crystal  space group  system  theory  remark  E_f [eV/atom]
InGaMgO4  R3m  -  PBE+D3  doubtful: it includes the strain energy of another functional's geometry  -1.97
monoclinic Se4 Sn1 Zr1  P2/m  -  PBE+D3(BJ)  -  -0.80
monoclinic Nb1 O7 Sc1 Y2  Cm  -  PBE  -  -3.34
rhombohedral ordered Al0.5InGa0.5O3  R3  -  PBE+D3(BJ)  doubtful: it includes the strain energy of another functional's geometry  -1.99
La8O4SeS7  Pm  -  PBEsol  -  -2.72
orthorhombic ordered Cd0.5Zn0.5Se0.75S0.25  Fmm2  -  PBE  -  -0.66
hexagonal vanadium disulfide  P6_3/mmc  2D sheet, 1-layer  PBE+D3(BJ)  -  -0.89
cubic Ba1 O6 Sr1 W1 Zn1  F-43m  -  PBEsol  -  -2.55
monoclinic Al3 Ge1 Si4 Ti4  C2  -  PBEsol  -  -0.48
orthorhombic Nb1 O7 Y3  Cmcm  -  WC  doubtful: it includes the strain energy of another functional's geometry  -3.49
3R-niobium disulfide  -  2D sheet, 1-layer  PET-OMat-S (machine-learned potential)  doubtful: it includes the strain energy of another functional's geometry  -1.02
orthorhombic Hf1 O4 Sn1  Cmmm  -  PBE  -  -2.59
monoclinic Al3 As1 P1 Sb1  Cm  -  PBEsol  -  -0.34
ZnCd3Sn2O8  Pm  -  MACE-MPA-0 (machine-learned potential)  -  -1.49
tetragonal La1 Nb1 O8 Si2  I-4m2  -  optB88-vdW  doubtful: it includes the strain energy of another functional's geometry  -2.99
Ba3CaZr4O12  P-42m  -  LDA  doubtful: it includes the strain energy of another functional's geometry  -3.63